compound & symmetry & system & method & result \\
\hline
SnO (tin(II) oxide) & Pmn2₁ & 2D form, 4 monolayers & PBE+D3(BJ) & average distance from each atom to its closest neighbor 2.153 angstrom; height difference Δz between the highest and lowest atoms 19.98 angstrom; mean interlayer spacing ⟨d⟩ 5.762 angstrom \\
ZnSnO₃ (zinc tin trioxide) & C2/m & (100) surface plane, thickness t = 10.4 Å & PBE & average distance from each atom to its closest neighbor 2.009 angstrom; extent of the slab's atomic coordinates along the surface normal 9.180 angstrom; separation of the closest pair of atoms 1.912 angstrom \\
InN (indium mononitride) & - & film, in (110) orientation,, ~11 Å thick, outermost In replaced by Al & PBEsol & average distance from each atom to its closest neighbor 2.007 angstrom; height difference Δz between the highest and lowest atoms 8.225 angstrom; separation between a replacement atom and the closest atom in the rest of the thin film 1.868 angstrom \\
(100)-oriented PbFBr surface & P4/nmm & thickness t = 8.3 Å & PBEsol & average distance from each atom to its closest neighbor 2.535 angstrom; extent of the slab's atomic coordinates along the surface normal 6.603 angstrom; separation of the closest pair of atoms 2.258 angstrom \\
Ta₂O₅ (ditantalum pentoxide) & C2/m & (001) surface plane, thickness t = 3.4 Å & LDA & average distance from each atom to its closest neighbor 1.937 angstrom; extent of the slab's atomic coordinates along the surface normal 2.464 angstrom; separation of the closest pair of atoms 1.907 angstrom \\
(010)-oriented HfTi₃N₂ surface & Amm2 & thickness t = 13.9 Å & r2SCAN & average distance from each atom to its closest neighbor 2.082 angstrom; extent of the slab's atomic coordinates along the surface normal 13.01 angstrom; separation of the closest pair of atoms 1.998 angstrom \\
MoSSe & C2/m & 2D form, 1-layer slab & PBE+D3(BJ) & average distance from each atom to its closest neighbor 2.442 angstrom; height difference Δz between the highest and lowest atoms 3.449 angstrom; length of lattice vector a 3.215 angstrom; length of lattice vector b 5.557 angstrom \\
Au (gold) & - & film, in (111) orientation,, ~7 Å thick, outermost Au replaced by Ag & PBEsol & average distance from each atom to its closest neighbor 2.866 angstrom; height difference Δz between the highest and lowest atoms 4.662 angstrom; separation between a replacement atom and the closest atom in the rest of the thin film 2.866 angstrom \\